{"formula": "beta-Si3N4", "sg": "P63/m", "case": "Pd on Si's site", "xc": "r²SCAN", "remark": "this charge state isn't settled", "Bader charge on Pd for defect charge state q = 0 [e]": 1.04, "Bader charge on Pd for defect charge state q = -1 [e]": 0.95, "Bader charge on Pd for defect charge state q = -2 [e]": 0.76}
{"formula": "2H-WSe2", "sg": "P63/mmc", "case": "Pd on W's site", "xc": "r²SCAN+rVV10", "remark": "this charge state isn't settled", "Bader charge on Pd for defect charge state q = +1 [e]": 0.13, "Bader charge on Pd for defect charge state q = 0 [e]": 0.12, "Bader charge on Pd for defect charge state q = -2 [e]": 0.12}
{"formula": "α-PdCl₂(110) slab", "case": "top Pd atom (originally bonded to 4 Cl) carrying 1 NH3, 1.55 nm² cell", "xc": "r²SCAN+rVV10", "Pd Bader charge [e]": 0.72, "total Bader charge of the ligands [e]": 0.25, "displacement of the Pd atom toward the vacuum [angstrom]": 0.02, "minimum Pd-surface bond length [angstrom]": 2.31, "residual coordination number of the Pd atom to the surface": 3}
{"formula": "rutile SnO₂", "sg": "P4₂/mnm, tetragonal", "case": "Pd at an interstitial site", "xc": "r²SCAN", "Bader charge on Pd for defect charge state q = +4 [e]": 1.40, "Bader charge on Pd for defect charge state q = +3 [e]": 1.14, "Bader charge on Pd for defect charge state q = +2 [e]": 0.79, "Bader charge on Pd for defect charge state q = +1 [e]": 0.45}